Calculated properties

- AlTaO4 (P2/c): PBE shortest distance from Al to another atom 1.911 Å